Computed values

With r2SCAN meta-GGA, we obtain for a C dangling bond (backed by three Si) near the interface of SiO2 on the polar faces of 4H-SiC (0.9 Å into the 4H-SiC from interface 2, the C face, (000-1), of 4H-SiC against SiO2) (remark: one site in one model; the same calculation in HSE06 failed its lab check) an E(0/-1) − EV in terms of the 4H-SiC valence band edge of 1.45 eV.